First-principles data

Formula; Symmetry; Case; Method; Remark; Result
Sc₂Rh₆P; Fm3̄m; point defect Oᵢ; GGA-PBEsol; -; "Eb of one added O atom 1.01 eV; volume change on inserting one O atom 6.3 Å3; Δμ_tot of the cell upon incorporation of a single O atom 0.00 Bohr magnetons"
TaNi₆Al; P6₃/mmc; point defect Oᵢ; r²SCAN; -; "Eb of one added O atom 0.44 eV; volume change on inserting one O atom 11.1 Å3; Δμ_tot of the cell upon incorporation of a single O atom 1.75 Bohr magnetons"
Ti₄Al₃; P6/mmm; point defect Oᵢ; r²SCAN; -; "Eb of one added O atom 4.00 eV; volume change on inserting one O atom 11.4 Å3; Δμ_tot of the cell upon incorporation of a single O atom 0.35 Bohr magnetons"
PbTe₃; P4/mmm; point defect Oᵢ; r2SCAN+rVV10; -; "Eb of one added O atom 0.67 eV; volume change on inserting one O atom 76.3 Å3; Δμ_tot of the cell upon incorporation of a single O atom 0.00 Bohr magnetons"
HgSn₃SbP; P2₁/m; point defect Oᵢ; r2SCAN+rVV10; -; "Eb of one added O atom 2.20 eV; volume change on inserting one O atom 14.8 Å3; Δμ_tot of the cell upon incorporation of a single O atom 0.00 Bohr magnetons"
Zr₄GaC₂; Cmcm; point defect Oᵢ; r²SCAN; -; "Eb of one added O atom 4.64 eV; volume change on inserting one O atom 7.5 Å3; Δμ_tot of the cell upon incorporation of a single O atom 0.00 Bohr magnetons"
CoAl2; Fd-3m; interstitial O; r²SCAN; -; "Eb of one added O atom 2.87 eV; volume change on inserting one O atom 9.0 Å3; Δμ_tot of the cell upon incorporation of a single O atom 0.32 Bohr magnetons"
PtSi₆₄; R3̄m; point defect Oᵢ; r²SCAN; with the framework broken; Eb of one added O atom 2.96 eV
HfZr₅N₅; C2/m; point defect Oᵢ; r²SCAN; -; "Eb of one added O atom 4.91 eV; volume change on inserting one O atom -0.5 Å3; Δμ_tot of the cell upon incorporation of a single O atom 0.00 Bohr magnetons"
tetragonal spinel magnesium manganese(III) oxide; -; point defect Oᵢ; r²SCAN; -; "Eb of one added O atom -1.60 eV; volume change on inserting one O atom 8.3 Å3; Δμ_tot of the cell upon incorporation of a single O atom 0.00 Bohr magnetons; magnitude of ΔV on incorporation of one O atom 8.33 Å3"
Ta₆CN₂; P3̄1m; point defect Oᵢ; r²SCAN; -; "Eb of one added O atom 2.55 eV; volume change on inserting one O atom 3.2 Å3; Δμ_tot of the cell upon incorporation of a single O atom 0.00 Bohr magnetons"
Fe2Co3; I4/mmm; interstitial O; r²SCAN; with a doubt in its output; Eb of one added O atom -0.09 eV
Mo₃Pd₁₃; Amm2; point defect Oᵢ; r²SCAN; -; "Eb of one added O atom 1.23 eV; volume change on inserting one O atom 10.4 Å3; Δμ_tot of the cell upon incorporation of a single O atom 0.00 Bohr magnetons"
PrMg5; P6/mmm; interstitial O; r²SCAN; 4f moments left out; "Eb of one added O atom 4.49 eV; volume change on inserting one O atom -1.4 Å3; Δμ_tot of the cell upon incorporation of a single O atom 0.00 Bohr magnetons"
ZrTi₄N; C2/c; point defect Oᵢ; r²SCAN; -; "Eb of one added O atom 5.87 eV; volume change on inserting one O atom 1.2 Å3; Δμ_tot of the cell upon incorporation of a single O atom 0.00 Bohr magnetons"
HfTa₂C₂; Immm; point defect Oᵢ; r²SCAN; -; "Eb of one added O atom 4.03 eV; volume change on inserting one O atom -0.1 Å3; Δμ_tot of the cell upon incorporation of a single O atom 0.00 Bohr magnetons"
perovskite terbium manganite; -; point defect Oᵢ; r2SCAN+U; 4f moments left out; "Eb of one added O atom -1.65 eV; volume change on inserting one O atom 11.0 Å3; Δμ_tot of the cell upon incorporation of a single O atom 0.00 Bohr magnetons; magnitude of ΔV on incorporation of one O atom 10.99 Å3"
L12 TiAl3; Pm-3m; interstitial O; r²SCAN; -; "Eb of one added O atom 2.88 eV; volume change on inserting one O atom 11.9 Å3; Δμ_tot of the cell upon incorporation of a single O atom 0.00 Bohr magnetons"
Zr₄N₅; C2/m; point defect Oᵢ; r²SCAN; -; "Eb of one added O atom 2.72 eV; volume change on inserting one O atom 4.7 Å3; Δμ_tot of the cell upon incorporation of a single O atom 0.00 Bohr magnetons"
Ti₅Al₂C₃; R3̄m; point defect Oᵢ; r²SCAN; -; "Eb of one added O atom 3.88 eV; volume change on inserting one O atom 1.1 Å3; Δμ_tot of the cell upon incorporation of a single O atom 0.00 Bohr magnetons"
magnesium boronitride; P6₃/mmc; point defect Oᵢ; r²SCAN; may include the filling of a band; Eb of one added O atom -0.03 eV
ZnZr₈N₄; I4/m; point defect Oᵢ; r²SCAN; -; "Eb of one added O atom 4.85 eV; volume change on inserting one O atom 0.8 Å3; Δμ_tot of the cell upon incorporation of a single O atom 0.00 Bohr magnetons"
Zr₆CoSb₂; P6̄2m; point defect Oᵢ; r²SCAN; -; "Eb of one added O atom 4.44 eV; volume change on inserting one O atom 9.6 Å3; Δμ_tot of the cell upon incorporation of a single O atom 0.00 Bohr magnetons"
Ti₂WPd; P4/mmm; point defect Oᵢ; r²SCAN; -; "Eb of one added O atom 3.06 eV; volume change on inserting one O atom 7.7 Å3; Δμ_tot of the cell upon incorporation of a single O atom 0.00 Bohr magnetons"